Lu3ScB8 in P6/mmm by PBEsol => Debye temperature (elastic) 696.3 K
BaMg3O4 in Pm-3m, no. 221 by MACE-MPA-0 (machine-learned potential) => Debye temperature (elastic) 496.6 K
ScAgS2 in P3m1, no. 156 by PBEsol => Debye temperature (elastic) 271.6 K
In3Al2GaSb6 in C2/m, no. 12 by r2SCAN => Debye temperature (elastic) 204.5 K
Y4P3Sb in Cmmm, no. 65 by HSE06 => Debye temperature (elastic) 387.8 K
Mg2Zn4Se5Te in P3m1, no. 156 by PBEsol => Debye temperature (elastic) 239.4 K
GeSi4C5 in Imm2, no. 44 by PET-OMat-S (machine-learned potential) => Debye temperature (elastic) 1003 K
Li2V2SeS5 in P1 by MACE-MPA-0 (machine-learned potential) => Debye temperature (elastic) 170.9 K